DFT results

crystal & symmetry & functional & formation enthalpy [eV/atom] \\
\hline
Pt2RhSi6 & Immm & r2SCAN & -0.49 \\